The boron vacancy in cubic BN (spin-polarized, total moment 2 μB at charge state +1 and 3 μB at charge state 0, not the lowest-energy structure but a metastable one at charge state +1) was studied in r²SCAN (remark: may be a broken-symmetry spin state; one charge would lose its carrier to a band; such barriers missed their lab check, and real ones can be far lower), where its ΔE_b for hole capture, q = 0 (classical, from potential energy curves along the configuration coordinate) equals 0.22 eV and its Marcus barrier for valence-band hole capture by the 0 charge state equals 0.22 eV.
Within HSE06, substitutional platinum complexed with interstitial fluorine in c-Si (spin-polarized, total moment 1 μB at charge state 0 and 0 μB at charge state -1, not the lowest-energy structure but a metastable one at charge state -1) (remark: from an extrapolated curve; such barriers missed their lab check, and real ones can be far lower) is found to have a classical e⁻ capture barrier (CCD curve crossing, q_initial = 0) of 0.00 eV and a ΔE_b for hole capture, q = -1 (classical, from potential energy curves along the configuration coordinate) of 1.18 eV.
Within HISS, titanium-site iron in rutile TiO2 (total magnetic moment 5 μB for q = -1 and 4 μB for q = -2) (remark: depends on the cell's size; the host also self-traps holes; such barriers missed their lab check, and real ones can be far lower) is found to have a ΔE_b for hole capture, q = -2 (classical, from potential energy curves along the configuration coordinate) of 0.99 eV and a Marcus barrier for valence-band hole capture by the -2 charge state of 1.01 eV.
Within r²SCAN, Ge on Zn's site in ZnTe (F-43m) (net spin 1 μB at charge +1 and 0 μB at charge 0) (remark: such barriers missed their lab check, and real ones can be far lower) is found to have a classical e⁻ capture barrier (CCD curve crossing, q_initial = +1) of 0.97 eV, a ΔE_b for e⁻ capture (Marcus), initial charge state +1 of 1.09 eV, a ΔE_b for hole capture, q = 0 (classical, from potential energy curves along the configuration coordinate) of 0.20 eV and a Marcus barrier for valence-band hole capture by the 0 charge state of 0.14 eV.